DFT results

rocksalt yttrium monoantimonide (001) surface, film thickness 12.2 Å | PBEsol | density of states within about 0.2 eV of the Fermi level 0.143 states/eV per atom